First-principles data

Task: estimate the optB86b-vdW result for an antiparallel bilayer of SnS2 on GaSe sliding from AbbA BaC to AbbA CbA stacking (sites lettered from the bottom, anions in capitals, strained to a common lattice) (remark: not checked against measurements; sensitive to the choice of valence shells).
Answer: interlayer binding energy (in AbbA CbA stacking) 19.63 meV/Å², sliding barrier (out of AbbA CbA stacking) 18.94 meV per unit cell, sliding barrier per area (out of AbbA CbA stacking) 1.579 meV/Å², sliding barrier (out of AbbA BaC stacking) 14.99 meV per unit cell and peak interlayer shear stress (out of AbbA CbA stacking) 365 MPa

Task: estimate the scalar-relativistic r2SCAN result for a neutral Cd atom interacting with a neutral W atom in vacuum (lowest electronic state found).
Answer: E_HOMO at R = 0.4 Å -4.92 eV, E_HOMO at R = 0.45 Å -4.27 eV, E_HOMO at R = 0.5 Å -3.97 eV, E_HOMO at R = 0.6 Å -4.17 eV, E_HOMO at R = 0.7 Å -4.59 eV and E_HOMO at R = 0.8 Å -4.12 eV

Task: estimate the DD-PBE0 on HSE06 geometries result for substitutional gold in diamond cubic Si (charge 0, spin 1/2, about C1 symmetry, nucleus: Si with 4 Si at 2.35 to 2.36 Å, 5.96 Å from the atom with the most spin) (remark: not the lowest state that a search found; the ground state is unsure; the isotropic part lacks core polarization).
Answer: isotropic ²⁹Si hyperfine parameter A_iso -14.7 MHz and A_dip(²⁹Si) (A∥ = A_iso + 2A_dip) -3.33 MHz

Task: estimate the rev-vdW-DF2 with HSE06 band edges result for an aluminum interstitial in As2Se3 in #12 (with the pure elements as reservoirs) (remark: a lower state may be missing; not checked against measurements).
Answer: E_form (EF at midgap) -0.85 eV and most stable charge state with the Fermi level at midgap 1 e

Task: estimate the r2SCAN+rVV10 result for a surface O atom (bonded to Si, and to Hf of the adsorbate; 0.3 Å below the adsorbate-free surface's top heavy atom) beside the adsorbed product of the step O-HfCl3* + H2O → O-HfCl2(OH)* + HCl (earlier: HfCl4 binds at O-H and loses Cl as HCl) on (101) surface of α-cristobalite SiO2 with a single-silanol density of 4.9 nm⁻² (coverage 0.61 per nm²) (remark: the product may have lower forms).
Answer: r(O-Si) 1.62 angstrom and surface–adsorbate O–Hf bond length 1.92 angstrom

Q: What does DD-r2SCAN give for an oxygen interstitial in 4H-SiC (in its lowest form at each charge) (remark: not checked against measurements)?
A: The lowest principal elastic dipole moment at charge 0 (positive sign: defect expands the lattice) is 2.9 eV, the second-largest principal component of the elastic dipole tensor for charge state 0 (positive if the defect expands the lattice) is 8.0 eV and the largest principal value of the elastic dipole tensor in charge state 0 (positive for lattice expansion) is 32.1 eV.

Q: What does r2SCAN+rVV10 give for initially bare Al(110), after adsorbing 6.7 Cl per nm² (0.90 nm² cell)?
A: The number of back bonds broken in the simulation cell is 0.0.

Q: What does PBE0-D3(BJ)//ωB97X-D3(BJ) give for the gas-phase dissociative ionization e⁻ + RhH(chd) → RhH + chd⁺ + 2 e⁻ (chd: 1,3-cyclohexadiene) (remark: not checked against measurements)?
A: The thermodynamic threshold (T = 0 K) is 9.86 eV.

Q: What does transition-state theory on r2SCAN+rVV10 give for the reaction Si-H + CH3OH → Si-OCH3 + H2 of one molecule with one Si-H bond in a-SiN:H with 20 at.% H (Si44N62H26 model) (at one 1.47 Å bond picked as typical, with the attacked Si bonded to H at 1.47, N at 1.70, N at 1.73 and N at 1.78 Å, and the leaving H to 1 Si) (remark: not checked against measurements; the glass is a bond-switching model; may be several orders of magnitude too high; no tunnelling or back reaction)?
A: The log10 of the first-order rate constant in s⁻¹ at 25 °C for a molecule adjacent to the bond is -11.8 and the reaction rate per bond at 25 °C in equilibrium with a gas reservoir at 1 bar (log10 of the value in s⁻¹) is -29.9.

Task: estimate the r2SCAN on r2SCAN+rVV10 geometries result for a Zn atom (in C2H5Zn; bonded to C, and to 3 N and Si of the surface) of reacted ZnEt2 (split into C2H5Zn (on N and Si) and C2H5 (on Si)) on bare (0001) β-Si3N4 (coverage 0.67 per nm²) (remark: the surface is metastable, as it has a lower form; other products may be lower).
Answer: Zn Bader charge (ground state) 1.16 e

Task: estimate the r2SCAN on r2SCAN+rVV10 geometries result for paired Al_Hf and V_O at the 180° DW on (010) in o-Hf0.5Zr0.5O2 (Pca2_1) (with the tetragonal pattern reversed and the polar layers in register, which is locally Pbca, cations ordered in planes that alternate along c, charge +1, defect at (0, 0, 0) and (0.25, -0.25, 0.25) of the non-polar parent's cell, 3-fold O site, one defect per 53 Å² of wall, wall moving with oxygen crossing the cation plane) (remark: not checked against measurements; a lower path may be missing; uncorrected for its images' field, which can attract the wall).
Answer: ΔE‡ of the domain-wall step through the defect, easier direction 0.816 eV, Ea for the wall step through the defect, harder direction 0.984 eV, ΔE_barrier for the DW to pass the defect, overall, easier direction 1.062 eV and Ea for domain-wall motion past the defect (overall, hard direction) 1.063 eV

Task: estimate the PBEsol ΔSCF on r2SCAN+rVV10 geometries result for a surface O atom (bonded to 3 Zr, and to B of the adsorbate; 0.8 Å below the adsorbate-free surface's top heavy atom) beside reacted B2H6 (rearranged) on hydroxylated (-111) face of monoclinic-phase ZrO2 bearing 4.5 bridging OH groups per square nanometer (coverage 0.75 per nm²) (remark: its lab check passed, but had no case like this; other products may be lower).
Answer: O 1s binding energy (referenced to the vacuum level of the adsorbate-free surface, calibrated to one measured line) 536.07 eV and O 1s BE shift from the substrate signal 1.24 eV

Task: estimate the optB88-vdW//rev-vdW-DF2 result for the reaction Ir(C2H4)2(Cp)* → Ir(cyclo[CCHCHCHCH])(C2H4)2* + H* on Si-terminated IrSi(011) (axes b < a < c) (remark: this method puts whole depositions too far uphill; an adsorbed state has a lower form, perhaps behind a barrier).
Answer: reaction energy at infinite separation of the adsorbed species -1.28 eV

Task: estimate the rev-vdW-DF2 result for the surface reaction AlH(CH3O)_ads → AlH_ads + CH3O_ads on Al3Ta(110), Al termination (remark: this method puts whole depositions too far uphill).
Answer: reaction energy at infinite separation of the adsorbed species 0.62 eV

Q: What does HSE06 on r2SCAN geometries give for an In atom (with a share of the trapped electrons; neighbours O at 2.02, 2.09 and 2.29 Å; nearest metal Zn at 2.68 Å; 1.43 Å from the defect) at an O vacancy (charge 0; the missing O was bonded to 1 In and 3 Zn; nearest metals In at 1.4 Å, Zn at 1.7 Å, Zn at 2.1 Å, Zn at 2.4 Å and Ga at 3.7 Å) in amorphous InGaZnO4 (cooled at 270 K/ps) (remark: such values missed their lab check, which had only other elements; a learned potential made the glass)?
A: The ¹¹⁵In NQCC (C_Q) is -374 MHz and the ηQ is 0.56.

Task: estimate the CCSD(T)//ωB97X-D3(BJ) result for the dipolar dissociation (DD) channel e⁻ + GaCl2(NSi2H6) → Cl⁻ + [GaCl(NSi2H6)]⁺ + e⁻ (gas phase) (remark: not checked against measurements).
Answer: thermodynamic threshold (T = 0 K) 8.07 eV

Q: What does HSE06 give for O_S in free-standing monolayer 2H-MoS2 under 2% biaxial tensile strain (remark: not checked against measurements)?
A: The formation energy of the neutral defect, referenced to O2 gas and α-S is -0.75 eV.

Task: estimate the r2SCAN+rVV10 result for a free-standing (100) slab of cubic (Fm-3m) HfO2 with 5 cation layers (bare, held to its symmetry) (remark: not checked against measurements; keeps its phase only while its symmetry is held).
Answer: ⟨dM–O⟩ for surface μ_2-O 2.03 angstrom, average Bader charge of 2-fold coordinated surface O -1.26 e, ⟨dM–O⟩ for surface μ_4-O 2.22 angstrom and average Bader charge of 4-fold coordinated surface O -1.33 e

Q: What does r2SCAN on HSE06 geometries give for a copper-on-titanium substitution in antiferrodistortive SrTiO3 (charge -2, spin 1/2, about C1 symmetry) (remark: some of the distortion may be the host's own)?
A: The total spin population on the Cu atoms is 0.71 electrons, the total spin population on the O atoms is 0.26 electrons, the total spin population on the Sr atoms is -0.01 electrons and the total spin population on the Ti atoms is 0.04 electrons.

Task: estimate the r2SCAN+rVV10//rev-vdW-DF2 result for adsorbed CH2C(C)CCHCHC(C)CCHO on Ru(0001) (remark: the same calculation in rev-vdW-DF2 missed its lab check).
Answer: reaction energy to form it from the gases CH4, H2O and H2 11.82 eV

Q: What does r2SCAN + transition-state theory with r2SCAN vibrations give for interstitial silicon in NiSi in #62 (remark: this method missed its lab check on diffusion in compounds; its lowest form is Si on Ni's site plus Ni interstitial)?
A: The log10 of the defect diffusion coefficient along the b axis in cm²/s at 300 °C is -11.9.

Q: What does r2SCAN-D4//ωB97X-D3(BJ) give for the bimolecular gas-phase abstraction step H + SiH2I2 → SiHI2 + H2?
A: The 298 K reaction enthalpy is -84.3 kJ mol⁻¹.

Q: What does transition-state theory with Eckart tunneling on r2SCAN-D4//ωB97X-D3(BJ) give for the gas-phase ligand exchange MoO2Cl2 + Al(N(CH3)2)3 → MoO2(N(CH3)2)Cl + Al(N(CH3)2)2Cl (remark: not checked against measurements; overstated, as the saddle lies below the reactants; the pair may be trapped as a complex)?
A: The log10 k_HPL at 100 °C (k in cm³/molecule/s) is -10.0, the log10 k_HPL at 200 °C (k in cm³/molecule/s) is -11.3, the log10 k_HPL at 300 °C (k in cm³/molecule/s) is -12.1 and the log10 k_HPL at 400 °C (k in cm³/molecule/s) is -12.7.

Task: estimate the PBE0-D3(BJ)//ωB97X-D3(BJ) result for gaseous Ta(OEt)2⁻ (triplet, anion of: diethoxotantalum) (remark: the singlet is spin-contaminated, so the true gap is probably about twice this; a ground state's spin is unsure).
Answer: relative electronic energy of the singlet (triplet = 0) 0.22 eV